{"formula": "Ir6ZnGa2Al3", "sg": "Immm", "xc": "DFT-r2SCAN", "net magnetic moment μ [μB per atom]": 0.0}
{"formula": "KBe₄P₃ (potassium beryllium phosphide)", "sg": "P4/mmm, #123", "xc": "DFT-r2SCAN", "net magnetic moment μ [μB per atom]": 0.0}
{"formula": "iron(III) oxide", "sg": "Imm2, #44", "xc": "DFT-HSE06", "net magnetic moment μ [μB per atom]": 0.0, "experimental value": "Fe2O3 (maghemite (γ)): saturation moment per atom 0.5 μB"}
{"formula": "CsSc3O2N2", "sg": "P21/m", "xc": "r²SCAN+rVV10", "net magnetic moment μ [μB per atom]": 0.0}
{"formula": "V₂F₉ (vanadium fluoride)", "sg": "P2₁/c, #14", "xc": "r²SCAN+rVV10", "net magnetic moment μ [μB per atom]": 0.0}
{"formula": "SrPbSIF", "sg": "P4/nmm, #129", "xc": "optB86b-vdW", "net magnetic moment μ [μB per atom]": 0.0}
{"formula": "RbNbTeO6", "sg": "Imma", "xc": "r²SCAN+rVV10", "net magnetic moment μ [μB per atom]": 0.0}
{"formula": "Zr3Be4Bi2", "sg": "P-3m1", "xc": "r²SCAN+rVV10", "net magnetic moment μ [μB per atom]": 0.0}